transition-state theory on r2SCAN+rVV10 (no better than guessing on published processes) gives the initial uptake of bis(cyclopentadienyl)dimethylhafnium with no inhibitor on bare Cu(111) versus methylated amorphous SiO2 (a model of SiOCH), with 2.8 Si-CH3 and 1.4 OH per nm² (precursor at 10 Pa) (remark: this method missed its lab check on sticking probabilities; first steps on ideal surfaces, not a film's selectivity; one patch of a glass that a learned potential made; the limits are for a further step that takes 1 s or no time; the slab may have a lower form; this approach missed its lab check on selectivity; uptake on Cu(111) may be too high) a lower limit of log_10[R_uptake(Cu(111))/R_uptake(SiOCH)] at 150 °C of -2.8, a lower limit of log_10[R_uptake(Cu(111))/R_uptake(SiOCH)] at 250 °C of -1.9, a lower limit of log_10[R_uptake(Cu(111))/R_uptake(SiOCH)] at 350 °C of -1.2, a maximum log10 ratio of uptake rates, Cu(111) over SiOCH, at 150 °C (upper bound) of 1.1, a maximum log10 ratio of uptake rates, Cu(111) over SiOCH, at 250 °C (upper bound) of 1.1 and a maximum log10 ratio of uptake rates, Cu(111) over SiOCH, at 350 °C (upper bound) of 1.1.